## InGaZnO4 (space group P2/m, no. 10), tin–oxygen defect pair (Sn_Ga–O_i), Ga and Zn ordered in rows, charge 0, spin 1/2, about C1 symmetry, nucleus: In with 6 O at 2.14 to 2.22 Å, 4.04 Å from the atom with the most spin
hybrid DFT (HSE06) results
remark: this charge is never the stable one; the isotropic part lacks core polarization
principal ¹¹⁵In hyperfine coupling constant of smallest magnitude: -17.1 MHz
principal ¹¹⁵In hyperfine coupling constant of intermediate magnitude: -21.4 MHz
largest-magnitude principal component of the indium-115 hyperfine interaction: -21.8 MHz

## bixbyite In2O3, iron atom occupying an indium lattice site (Fe_In), charge +2, spin 3/2, on the In site with 6 O at a mean 2.18 Å, about S6 symmetry, nucleus: In with 6 O at 2.11 to 2.25 Å, 3.84 Å from the atom with the most spin, mean of 6 alike
hybrid DFT (HSE06) results
remark: the isotropic part lacks core polarization
principal ¹¹⁵In hyperfine coupling constant of smallest magnitude: 17.0 MHz
principal ¹¹⁵In hyperfine coupling constant of intermediate magnitude: 17.4 MHz
largest-magnitude principal component of the indium-115 hyperfine interaction: 18.4 MHz